Calculated properties

low-cristobalite SiO2(101) (single-silanol coverage: 4.9 nm⁻²), band of the bend of CH bonded to two C and Hf (mixed with the C-C stretch of CH bonded to two C and Hf; the 4th highest in wavenumber of 6 such; 4 modes per cell) at the reacting site before the step O-Hf(C5H5)2Cl* + H2O → O-Hf(C5H5)2(OH)* + HCl (earlier: HfCp2Cl2 binds at O-H and loses Cl as HCl), 1.6 nm² surface cell; PBEsol (remark: not checked against measurements; rough, from few k-points); infrared band strength per cell, summed over the two in-plane axes 52 km/mol